Calculations on a nearest-neighbor O_i–V_Si pair in Ni2Si (nickel silicide) (space group Pnma, orthorhombic) with LAK + defect scattering theory (remark: not checked against measurements) yield an average residual resistivity per at.% over crystal directions, dilute limit of 36.1 μΩ cm per at.%.
With RPBE + defect scattering theory, we obtain for interstitial O next to a vacancy of Ta in Al3Ta (space group I4/mmm) (D022 structure) (remark: not checked against measurements; only the initial slope, as a whole at.% may add far less; spin-orbit coupling would change it) an average residual resistivity per at.% over crystal directions, dilute limit of 84.5 μΩ cm per at.%.
With r2SCAN + defect scattering theory, we obtain for a nearest-neighbor C_i–V_Al pair in Al3Ti intermetallic (space group I4/mmm, tetragonal) (vacancy on the 4d Al site, D022 structure) (remark: not checked against measurements) an average residual resistivity per at.% over crystal directions, dilute limit of 24.8 μΩ cm per at.%, an a-axis residual resistivity per atomic percent in the dilute limit of 23.9 μΩ cm per at.% and an out-of-plane (c-axis) residual resistivity per at.%, dilute limit of 26.7 μΩ cm per at.%.
Calculations on one added atom of scandium in Al3Sc intermetallic (space group Pm-3m, cubic) (having taken the site of one Al, which it pushed off) with r2SCAN + defect scattering theory (remark: not checked against measurements; less reliable, as a host atom has left its site) yield a residual resistivity per atomic percent in the dilute limit of 26.8 μΩ cm per at.%.
With PBEsol + defect scattering theory, we obtain for the rearranged defect that began as C on Mo's site in Al5Mo (space group R-3c) (remark: not checked against measurements; a host atom left its site as it relaxed; another form has nearly the same energy) an average residual resistivity per at.% over crystal directions, dilute limit of 78.0 μΩ cm per at.%.
Calculations on a nearest-neighbor N_i–V_Ti pair in Ti5Si3 (titanium silicide) (space group P6_3/mcm, hexagonal) (vacancy on the 6g Ti site, in a hole beside the vacant site) with PBEsol + defect scattering theory (remark: not checked against measurements; only the initial slope, as a whole at.% may add far less; probably only metastable against splitting into two defects) yield an average residual resistivity per at.% over crystal directions, dilute limit of 84.5 μΩ cm per at.%.
Calculations on O at a vacancy of Pt near Pt on Si's site in PtSi (platinum silicide) (space group Pnma, orthorhombic) with RPBE + defect scattering theory (remark: not checked against measurements; the crystal distorts easily, so it may depend on the cell; may depend on the cell's size) yield an average residual resistivity per at.% over crystal directions, dilute limit of 55.0 μΩ cm per at.%.
Calculations on interstitial F next to a vacancy of Al in Al (space group Fm-3m) with PBEsol + defect scattering theory yield a residual resistivity per atomic percent in the dilute limit of 3.39 μΩ cm per at.%.
Calculations on one added atom of hafnium in Al3Hf intermetallic (space group I4/mmm, tetragonal) (having taken the site of one Al, which it pushed off, D022 structure) with PBEsol + defect scattering theory (remark: not checked against measurements; less reliable, as a host atom has left its site) yield an average residual resistivity per at.% over crystal directions, dilute limit of 19.7 μΩ cm per at.%.
Calculations on the rearranged defect that replaces one Al with O in RuAl intermetallic (space group Pm-3m, cubic) with r2SCAN + defect scattering theory (remark: not checked against measurements; it's magnetic in only some functionals) yield a residual resistivity per atomic percent in the dilute limit of 15.1 μΩ cm per at.%.
Calculations on a nearest-neighbor N_i–V_Al pair in CuAl intermetallic (space group C2/m, monoclinic) (vacancy on the 4i Al site whose nearest neighbor is Cu at 2.43 Å, cell with β = 125°) with r2SCAN + defect scattering theory (remark: not checked against measurements; less reliable, as a host atom has left its site; probably only metastable against splitting into two defects) yield an average residual resistivity per at.% over crystal directions, dilute limit of 24.7 μΩ cm per at.%, an a-axis residual resistivity per atomic percent in the dilute limit of 30.4 μΩ cm per at.%, a Δρ_0,b/c in the dilute limit of 19.4 μΩ cm per at.% and an out-of-plane (c-axis) residual resistivity per at.%, dilute limit of 22.3 μΩ cm per at.%.
With PBEsol + defect scattering theory, we obtain for one added atom of calcium in Al2Ca intermetallic (space group Fd-3m, cubic) (having taken the site of one Al, which it pushed off) (remark: not checked against measurements; less reliable, as a host atom has left its site) a residual resistivity per atomic percent in the dilute limit of 24.9 μΩ cm per at.%.
Calculations on a nearest-neighbor N_i–V_Hf pair in HfSi2 (hafnium silicide) (space group Cmcm, orthorhombic) with PBEsol + defect scattering theory (remark: not checked against measurements) yield an average residual resistivity per at.% over crystal directions, dilute limit of 73.2 μΩ cm per at.%.
With RPBE + defect scattering theory, we obtain for a nearest-neighbor N_i–V_Rh pair in Rh (space group Fm-3m, cubic) a residual resistivity per atomic percent in the dilute limit of 4.83 μΩ cm per at.%.
Calculations on O at a vacancy of Cu near Cu on Al's site in Cu3Al intermetallic (space group Pmmn, orthorhombic) (with the a axis shorter than b) with r2SCAN + defect scattering theory (remark: not checked against measurements) yield an average residual resistivity per at.% over crystal directions, dilute limit of 15.7 μΩ cm per at.%, an a-axis residual resistivity per atomic percent in the dilute limit of 11.1 μΩ cm per at.%, a Δρ_0,b/c in the dilute limit of 18.3 μΩ cm per at.% and an out-of-plane (c-axis) residual resistivity per at.%, dilute limit of 17.7 μΩ cm per at.%.
With LAK + defect scattering theory, we obtain for interstitial N next to a vacancy of Al in Al3Zr (space group Pm-3m) (remark: not checked against measurements) a residual resistivity per atomic percent in the dilute limit of 12.3 μΩ cm per at.%.
With LAK + defect scattering theory, we obtain for one added atom of germanium in NiSi2 (nickel silicide) (space group Fm-3m, cubic) (having taken the site of one Si, which it pushed off) (remark: not checked against measurements; the real crystal may never be dilute in its defects; less reliable, as a host atom has left its site) a residual resistivity per atomic percent in the dilute limit of 27.5 μΩ cm per at.%.
Calculations on a nearest-neighbor C_i–V_Ni pair in Ni3Si (nickel silicide) (space group Pm-3m, cubic) with LAK + defect scattering theory (remark: not checked against measurements; may not be converged with the cell's size) yield a residual resistivity per atomic percent in the dilute limit of 48.1 μΩ cm per at.%.
Calculations on a nearest-neighbor O_i–V_Si pair in YSi (yttrium silicide) (space group Cmcm, orthorhombic) with LAK + defect scattering theory (remark: not checked against measurements) yield an average residual resistivity per at.% over crystal directions, dilute limit of 83.7 μΩ cm per at.%.
With r2SCAN + defect scattering theory, we obtain for the rearranged defect originating from C_Pt in Pt2Si (platinum silicide) (space group I4/mmm, tetragonal) (remark: not checked against measurements; a host atom left its site as it relaxed) an average residual resistivity per at.% over crystal directions, dilute limit of 20.5 μΩ cm per at.%, an a-axis residual resistivity per atomic percent in the dilute limit of 25.8 μΩ cm per at.% and an out-of-plane (c-axis) residual resistivity per at.%, dilute limit of 9.83 μΩ cm per at.%.
With RPBE + defect scattering theory, we obtain for nitrogen displaced off-center from the silicon lattice site in Ru2Si (ruthenium silicide) (space group Pnma, orthorhombic) (remark: not checked against measurements) an average residual resistivity per at.% over crystal directions, dilute limit of 28.1 μΩ cm per at.%.
With r2SCAN + defect scattering theory, we obtain for a nearest-neighbor C_i–V_Al pair in Al2Ti intermetallic (space group Cmmm, orthorhombic) (vacancy on the 4j Al site, with the a axis shorter than b) (remark: not checked against measurements) an average residual resistivity per at.% over crystal directions, dilute limit of 32.1 μΩ cm per at.%, an a-axis residual resistivity per atomic percent in the dilute limit of 25.0 μΩ cm per at.%, a Δρ_0,b/c in the dilute limit of 31.8 μΩ cm per at.% and an out-of-plane (c-axis) residual resistivity per at.%, dilute limit of 39.3 μΩ cm per at.%.
With LAK + defect scattering theory, we obtain for a nearest-neighbor C_i–V_Nb pair in NbSi2 (niobium silicide) (space group P6_222, hexagonal) (in a hole beside the vacant site) (remark: not checked against measurements) an average residual resistivity per at.% over crystal directions, dilute limit of 85.8 μΩ cm per at.%.
Calculations on O at a vacancy of Ni near Ni on Al's site in Ni2Al3 (space group P-3m1) (replacing one 2d Al atom) with r2SCAN + defect scattering theory (remark: not checked against measurements; another form has nearly the same energy) yield an average residual resistivity per at.% over crystal directions, dilute limit of 38.1 μΩ cm per at.%, an a-axis residual resistivity per atomic percent in the dilute limit of 30.1 μΩ cm per at.% and an out-of-plane (c-axis) residual resistivity per at.%, dilute limit of 54.1 μΩ cm per at.%.